Computed values

Calculations on tetragonal Ca2Mg3 (P4/mmm) with r²SCAN yield a states at the Fermi level per eV per atom of its element (Ca 3d) of 0.81.